1. elementary step SiCl₃I* + * → SiCl₃* + I* on TaSi₂(101̄2) with Si termination: harmonic transition-state theory on RPBE//rev-vdW-DF2 (remark: the surface itself rearranges) common logarithm of the rate constant of the back reaction in s⁻¹ per site, at 300 °C and unit coverages 1.9
2. reaction Ru(PhEt)(chd)* → Ru(chd)* + PhEt* on Ru(10-15), PhEt: ethylbenzene, chd: 1,3-cyclohexadiene: harmonic transition-state theory on rev-vdW-DF2 (remark: this method missed its lab check on barriers; the barrier may be too low, as DFT didn't follow the whole path) common logarithm of the rate constant of the back reaction in s⁻¹ per site, at 300 °C and unit coverages 5.9, log10 of the reactive uptake coefficient per gas-surface collision at T = 300 °C 0.0
3. loss of one Cl atom from adsorbed BCl₂ to the Mo(321) surface, leaving BCl* and Cl*: harmonic transition-state theory on rev-vdW-DF2 (remark: this method missed its lab check on barriers; no saddle, as the path falls straight to the products; a reactant or product has no intact minimum) common logarithm of the rate constant of the back reaction in s⁻¹ per site, at 300 °C and unit coverages -3.6
4. the reaction Rh(CH3C(O)CC(CH3)O)(acac)2* → Rh(acac)2* + CH3C(O)CC(CH3)O* on Al/Rh-terminated RhAl(110), acac: acetylacetonate: harmonic transition-state theory on optB88-vdW//rev-vdW-DF2 (remark: the same calculation in rev-vdW-DF2 missed its lab check on barriers; the barrier may be too low, as DFT didn't follow the whole path; the barrier may be far too high, as the path may not begin at the reactant's lowest pose; the saddle is mainly another motion than the bond's breaking) common logarithm of the rate constant of the back reaction in s⁻¹ per site, at 300 °C and unit coverages 6.6
5. the reaction IrCl* → Ir* + Cl* on Ir(111) precovered with 16.5 Si per nm², 1.03 nm² cell: harmonic transition-state theory on RPBE//rev-vdW-DF2 (remark: the surface itself rearranges; the layer has a lower arrangement that the search missed; the saddle has no imaginary mode on a rigid slab; counts from the reactant's rearranged layer; the top may be too high, as its layer is in a higher form than the reactant's; the layer is metastable) common logarithm of the rate constant of the back reaction in s⁻¹ per site, at 300 °C and unit coverages 4.0
6. reaction Ir(CH3C(O)CHC(CH2)O)(CO)2* → Ir(CO)2* + CH3C(O)CHC(CH2)O* on Si-terminated IrSi(011) (axes b < a < c): harmonic transition-state theory on r2SCAN+rVV10//rev-vdW-DF2 (remark: the same calculation in rev-vdW-DF2 missed its lab check on barriers) common logarithm of the rate constant of the back reaction in s⁻¹ per site, at 300 °C and unit coverages -4.5
7. surface reaction NbI₅* + SiI₃* ⟶ NbI₄* + SiI₄* on the Si-terminated NbSi₂(101̄2) slab: harmonic transition-state theory on r2SCAN+rVV10//rev-vdW-DF2 (remark: the same calculation in rev-vdW-DF2 missed its lab check on barriers; the surface itself rearranges; close to its periodic image, so may depend on the cell's size; further bonds break past the saddle) common logarithm of the rate constant of the back reaction in s⁻¹ per site, at 300 °C and unit coverages 6.7
8. reaction Hf(N(CH3)2)* + H* → Hf* + HN(CH3)2* on Si-terminated HfSi(210) (axes b < c < a): harmonic transition-state theory on rev-vdW-DF2 (remark: this method missed its lab check on barriers; only an estimate, as no saddle converged) common logarithm of the rate constant of the back reaction in s⁻¹ per site, at 300 °C and unit coverages 7.0